Simulation summary

Calculations on a neutral As vacancy in Pd5InAs in P4/mmm (As-rich) with r2SCAN yield a formation energy E_f of 3.2 eV. With r2SCAN, we obtain for a neutral Se vacancy in Ba2Ag2CoO2Se2 in I4/mmm (Se-rich) (remark: Another defect let the crystal relax to a form that is 6 meV per atom lower, so the crystal is unstable at 0 K) a formation energy E_f of 2.4 eV. With r2SCAN, we obtain for a neutral Cu vacancy in Cu2HfIn in Fm-3m (Cu-rich) a formation energy E_f of 0.4 eV. With r2SCAN, we obtain for a neutral Cu vacancy in Cu2Nb8O21 in C2/m (Cu-rich) a formation energy E_f of -0.7 eV. With r2SCAN, we obtain for a neutral Zr vacancy in Li6Zr6HCl18 in P1 (site 1a at 0.64 0.68 0.21, Zr-rich) a formation energy E_f of 2.1 eV. With r2SCAN, we obtain for a neutral Ga vacancy in Nb2GaC MAX phase (Ga-rich) a formation energy E_f of 2.5 eV. Calculations on a neutral Pr vacancy in PrTiGe in P4/nmm (Pr-rich) with r2SCAN (remark: Another defect let the crystal relax to a form that is 10 meV per atom lower, so the crystal may be unstable, though in a metal so small a gain may come from the sampling of k-points) yield a formation energy E_f of 3.0 eV. Calculations on a neutral Sc vacancy in Sc2(SO4)3 in R-3c (Sc-rich) with r2SCAN yield a formation energy E_f of 16.1 eV. With r2SCAN, we obtain for a neutral Ru vacancy in Sc3RuC4 in Immm (Ru-rich) a formation energy E_f of 1.9 eV. Calculations on a neutral Al vacancy in GaAl3N4 in Pmn21 (site 2a at 0 0.83 0.5, Al-rich) with r2SCAN yield a formation energy E_f of 9.5 eV. With r2SCAN, we obtain for a neutral Si vacancy in YbMn2Si2 in I4/mmm (Si-rich) a formation energy E_f of 2.2 eV. With r2SCAN, we obtain for a neutral Ga vacancy in kappa-Ga2O3 in Pna21 (site 4a at 0.18 0.03 0, Ga-rich) a formation energy E_f of 8.9 eV. With r2SCAN, we obtain for a neutral O vacancy in LuBiO3 in R3c (O-rich) a formation energy E_f of 4.7 eV. With r2SCAN+U, we obtain for a neutral Mg vacancy in Mg3VO4 in Cmmm (site 4f at 0.25 0.25 0.5, Mg-rich) a formation energy E_f of 2.8 eV. With r2SCAN+rVV10, we obtain for a neutral In vacancy in BiInS in C2/m (In-rich) a formation energy E_f of 1.8 eV. Calculations on a neutral O vacancy in orthorhombic La2TiO5 (site 4c at 0.26 0.25 0.38, O-rich) with r2SCAN yield a formation energy E_f of 5.8 eV. With r2SCAN, we obtain for a neutral Ge vacancy in V3GeC in Cmcm (Ge-rich) a formation energy E_f of 2.7 eV. Calculations on a neutral V vacancy in Mn2VGa in Fm-3m (V-rich) with r2SCAN yield a formation energy E_f of 1.6 eV. With r2SCAN, we obtain for a neutral Si vacancy in La2SiO4Se in Pbcm (Si-rich) a formation energy E_f of 8.0 eV. With r2SCAN+rVV10, we obtain for a neutral Ge vacancy in InGeS3 in P-31m (Ge-rich) a formation energy E_f of 2.3 eV. Calculations on a neutral Hf vacancy in Hf6NiSb2 in P-62m (site 3f at 0.4 0 0, Hf-rich) with r2SCAN yield a formation energy E_f of 2.6 eV. With r2SCAN, we obtain for a neutral Mg vacancy in ordered Mg0.25Zn0.75S in P-43m (Mg-rich) a formation energy E_f of 6.0 eV. With r2SCAN, we obtain for a neutral In vacancy in CrVO4-type InPO4 (In-rich) a formation energy E_f of 10.0 eV. Calculations on a neutral Ca vacancy in Ca2NbN3 in C2/c (Ca-rich) with r2SCAN yield a formation energy E_f of 5.4 eV.